First-principles data

| formula | space group | functional | magnetic moment [μB/atom] |
|---|---|---|---|
| YCoSb | Pnma | DFT (r2SCAN) | 0.33 |